Calculated properties

[PBEsol] Mn2Pt3Ni3 [P4mm], neutral Mn-on-Ni antisite (next to 4 Mn, 6 Ni and 2 Pt), 32-atom cell: mean outward NN displacement Δr around the defect = -0.001 Å, largest atomic shift in the host crystal = 0.032 Å
[PBEsol] LiHS [Ama2], neutral Li vacancy, 48-atom cell: mean outward NN displacement Δr around the defect = -0.249 Å, largest atomic shift in the host crystal = 1.662 Å
[PBEsol] cubic Ni3RuSi8 [Pm-3m], neutral nickel monovacancy (V_Ni), cell size N_atoms = 24: mean outward NN displacement Δr around the defect = -0.017 Å, largest atomic shift in the host crystal = 0.292 Å
[PBE] monoclinic Cs3La3Si2I4 [Cc], neutral iodine monovacancy (V_I) (site 2 of 4), cell size N_atoms = 24: mean outward NN displacement Δr around the defect = -0.023 Å, largest atomic shift in the host crystal = 0.256 Å
[r²SCAN] L10 PdPt [P4/mmm], neutral Pt-on-Pd antisite, 32-atom cell: mean outward NN displacement Δr around the defect = 0.002 Å, largest atomic shift in the host crystal = 0.011 Å
[PBE] rhombohedral In2Ga2AlAs5 [R3m], neutral aluminum-on-arsenic antisite defect (Al_As) (next to 1 Al and 3 In), cell size N_atoms = 40: mean outward NN displacement Δr around the defect = 0.045 Å, largest atomic shift in the host crystal = 0.181 Å
[PBEsol] stannite Cu2ZnSnS4, neutral copper-on-tin antisite defect (Cu_Sn), cell size N_atoms = 32: mean outward NN displacement Δr around the defect = -0.176 Å, largest atomic shift in the host crystal = 0.180 Å
[r²SCAN] orthorhombic Na3AgS2 [Ibam], neutral silver-on-sodium antisite defect (Ag_Na) (site 1 of 2), cell size N_atoms = 24: mean outward NN displacement Δr around the defect = -0.072 Å, largest atomic shift in the host crystal = 0.109 Å
[PBE+D3(BJ)] monoclinic Mo3VS7Se [Cm], neutral selenium-on-sulfur antisite defect (Se_S) (site 3 of 7), cell size N_atoms = 24: mean outward NN displacement Δr around the defect = 0.051 Å, largest atomic shift in the host crystal = 0.052 Å
[PBE+D3(BJ)] WMo3S4Se4 [P3m1], neutral Mo vacancy (next to 6 Se), 36-atom cell: mean outward NN displacement Δr around the defect = -0.104 Å, largest atomic shift in the host crystal = 0.116 Å
[r2SCAN+D3(BJ)] rhombohedral ZnIn2S4 [R3m], neutral In-on-Zn antisite, 28-atom cell: mean outward NN displacement Δr around the defect = 0.103 Å, largest atomic shift in the host crystal = 0.138 Å
[PBE] Mg2SiGeO6 [Cm], neutral Mg vacancy (6-fold site), 30-atom cell: mean outward NN displacement Δr around the defect = 0.017 Å, largest atomic shift in the host crystal = 0.204 Å
[r²SCAN] rhombohedral ordered In0.5Ga0.5Te [R-3m], neutral tellurium monovacancy (V_Te), cell size N_atoms = 28: mean outward NN displacement Δr around the defect = -0.292 Å, largest atomic shift in the host crystal = 0.770 Å
[r²SCAN] Ta6CN2 [P312], neutral N vacancy (site 1 of 2), 27-atom cell: mean outward NN displacement Δr around the defect = 0.009 Å, largest atomic shift in the host crystal = 0.029 Å
[PBEsol] monoclinic ordered Ta0.375Nb0.625N [Pm], neutral nitrogen monovacancy (V_N) (site 2 of 4), cell size N_atoms = 32: mean outward NN displacement Δr around the defect = -0.006 Å, largest atomic shift in the host crystal = 0.041 Å
[PBE+D3(BJ)] trigonal ordered In0.125Ga0.875Se [P3m1], neutral indium-on-gallium antisite defect (In_Ga) (site 7 of 7), cell size N_atoms = 48: mean outward NN displacement Δr around the defect = 0.139 Å, largest atomic shift in the host crystal = 0.140 Å
[PBEsol] orthorhombic CuAl4 [Immm], neutral aluminum monovacancy (V_Al) (next to 8 Al and 4 Cu), cell size N_atoms = 35: mean outward NN displacement Δr around the defect = -0.067 Å, largest atomic shift in the host crystal = 0.615 Å
[PBE+D3(BJ)] PtSTe [P3m1], neutral Pt vacancy, 27-atom cell: mean outward NN displacement Δr around the defect = 0.192 Å, largest atomic shift in the host crystal = 0.458 Å
[PBE] orthorhombic GaAl2N3 [Cmc21], neutral nitrogen-on-aluminum antisite defect (N_Al) (site 2 of 2), cell size N_atoms = 24: mean outward NN displacement Δr around the defect = 0.014 Å, largest atomic shift in the host crystal = 0.341 Å
[rev-vdW-DF2] W2SeTe3 [P3m1], neutral Te vacancy (site 3 of 3), 24-atom cell: mean outward NN displacement Δr around the defect = -0.189 Å, largest atomic shift in the host crystal = 0.239 Å
[rVV10] trigonal GeBi2Sb2Te7 [P3m1], neutral tellurium monovacancy (V_Te) (site 7 of 7), cell size N_atoms = 48: mean outward NN displacement Δr around the defect = -0.235 Å, largest atomic shift in the host crystal = 0.732 Å
[r²SCAN] orthorhombic ordered Mg0.875Zn0.125S [Cmmm], neutral sulfur monovacancy (V_S) (site 2 of 3), cell size N_atoms = 32: mean outward NN displacement Δr around the defect = -0.106 Å, largest atomic shift in the host crystal = 1.144 Å
[r²SCAN] MnP-type PtSi, neutral platinum monovacancy (V_Pt), cell size N_atoms = 32: mean outward NN displacement Δr around the defect = -0.109 Å, largest atomic shift in the host crystal = 0.242 Å
[PBEsol] monoclinic Ti3CN2 [C2/m], neutral carbon monovacancy (V_C), cell size N_atoms = 30: mean outward NN displacement Δr around the defect = 0.101 Å, largest atomic shift in the host crystal = 0.115 Å
[PBE] tetragonal CSi9 [I-4m2], neutral carbon monovacancy (V_C), cell size N_atoms = 50: mean outward NN displacement Δr around the defect = 0.304 Å, largest atomic shift in the host crystal = 0.360 Å
[PBEsol] orthorhombic Ga4PAs2Sb [Pmm2], neutral antimony-on-arsenic antisite defect (Sb_As) (site 2 of 2), cell size N_atoms = 32: mean outward NN displacement Δr around the defect = 0.127 Å, largest atomic shift in the host crystal = 0.160 Å
[PBEsol] monoclinic ordered NiP0.5As0.5 [C2/m], neutral arsenic monovacancy (V_As), cell size N_atoms = 32: mean outward NN displacement Δr around the defect = 0.138 Å, largest atomic shift in the host crystal = 0.183 Å
[PBE+D3(BJ)] monoclinic ordered Mo0.25W0.75Te2 [Pm], neutral tellurium monovacancy (V_Te) (site 4 of 8), cell size N_atoms = 24: mean outward NN displacement Δr around the defect = -0.061 Å, largest atomic shift in the host crystal = 0.256 Å
[PBEsol] orthorhombic LiMnO2 [Fddd], neutral lithium monovacancy (V_Li), cell size N_atoms = 32: mean outward NN displacement Δr around the defect = 0.137 Å, largest atomic shift in the host crystal = 0.359 Å
[PBEsol] tetragonal IrCuAl4 [I422], neutral iridium monovacancy (V_Ir), cell size N_atoms = 24: mean outward NN displacement Δr around the defect = -0.056 Å, largest atomic shift in the host crystal = 0.149 Å
[PBEsol] ZB InAs, neutral indium monovacancy (V_In), cell size N_atoms = 32: mean outward NN displacement Δr around the defect = -0.410 Å, largest atomic shift in the host crystal = 0.410 Å
[PBE+D3(BJ)] montroydite (HgO), neutral oxygen monovacancy (V_O), cell size N_atoms = 32: mean outward NN displacement Δr around the defect = -0.266 Å, largest atomic shift in the host crystal = 0.397 Å